Computed values

Within rMS-RPBEl, Va_O[0] (site 1 of 2) in ScInO3 [R3, #146] (40-atom cell, chemical potentials of the pure elements) (remark: doubtful: it includes the strain energy of another functional's geometry) is found to have a ΔEf of 4.69 eV.

Hf_Zr (13-fold site) in Fe2Zr3Si4 [C2/m, #12] (1 out of 9) was studied in GGA-PBEsol, where its substitution energy equals 0.09 eV.

La3Rh2AgIn3(10-10) [P-62m, #189] (6.5 Å thick layer) was studied in PET-MAD-S 1.6 (machine-learned potential), where its surface energy γ equals 1.10 J m-2.

A neutral In-on-Ti antisite (next to 4 Sn and 8 Ti) in Ti5In2Sn [I4/mmm] (40-atom cell) was studied in DFT-LDA, where its DOS within ~0.4 eV of EF equals 1.034 states/eV per atom.

A sheet of In6Ga2TeSe7 was studied in GGA-PBEsol, where its computed widest band gap in the vicinity of the Fermi level equals 1.626 eV and its computed energy gap between occupied and unoccupied states equals 1.626 eV.

Fe3Mo3Co [I4mm, #107] was studied in r²SCAN, where its atomic volume equals 13.3 Å³ per atom.

Within r²SCAN, the (100) surface of CaTiN2 [Pmmn] (3.6 Å film) is found to have a VBM depth below vacuum of 3.53 eV.

AuSb(11-20) [R-3m, #166] (4.1 Å thick layer) was studied in r²SCAN, where its DOS within ~0.2 eV of EF equals 0.283 states/eV per atom.